Simulation summary

Crystal; Symmetry; Theory; Remark; Energy of mixing from AsSBr and AsSeBr in the P21/m structure [meV/atom]
As4SeS3Br4; Cm, no. 8; HSE06+D3; doubtful: the cell and its end members may not have kept one structure; -12.11